Computed values

With r2SCAN+rVV10, we obtain for a (001) slab of Zr2Te (C2/m, no. 12) (outermost layer Zr, subsurface Te) a WF of 3.52 eV.

Calculations on a (10-1) slab of KNbPdTe3 (P21/m, no. 11) (outermost layer PdTe, subsurface Te) with r2SCAN+rVV10 yield a WF of 4.06 eV.

Calculations on a (110) slab of molybdenum iron boride (P4/mbm, no. 127) (outermost layer a half-occupied layer of B, subsurface Mo) with DFT-r2SCAN yield a WF of 4.57 eV.

Calculations on a (101) slab of Sr2MnNbO6 (I4/m, no. 87) (outermost layer SrO, subsurface O) with DFT-r2SCAN yield a WF of 2.46 eV.

Calculations on the (110) surface of TiRuGe (Ima2) (ending in half a plane of Ru over Ti) with DFT-r2SCAN yield a WF of 4.06 eV.

Calculations on a (001) slab of CoCrSe2 (Pmm2, no. 25) (outermost layer Se, subsurface CoCr) with r2SCAN+rVV10 yield a WF of 4.86 eV.

Calculations on a (100) slab of B2 LaAg (outermost layer La, subsurface Ag) with DFT-r2SCAN yield a WF of 2.96 eV.

With r2SCAN+rVV10, we obtain for a (101) slab of Ba8As5Se (I-4, no. 82) (outermost layer As, subsurface Ba and Se) a WF of 3.84 eV.

With DFT-r2SCAN, we obtain for a (10-11) slab of Au2NbVS4 (P-6m2, no. 187) (outermost layer S, subsurface Au, S and S) a WF of 5.65 eV.

Calculations on a (100) slab of TaCoGe (Pnma, no. 62) (outermost layer Ta, subsurface Co) with DFT-r2SCAN yield a WF of 4.02 eV.

Calculations on a (100) slab of heideite (FeTi2S4) (outermost layer a half-occupied layer of Fe, subsurface S) with DFT-r2SCAN yield a WF of 3.96 eV.

Calculations on a (001) slab of Zr4N3 (C2/m, no. 12) (outermost layer Zr, subsurface N, Zr and N) with DFT-r2SCAN yield a WF of 3.37 eV.